ωB97X-D3(BJ) run on gas-phase reaction Nb((CH3)3CN)(N(CH3)2)3 + BH3 ⟶ NbH(BH2NC(CH3)3)(N(CH3)2)3, an addition (remark: a species has a lower, rearranged form) finished: Hirshfeld charge on the Nb in the product = 0.75 e, Hirshfeld charge on the B in the product = 0.09 e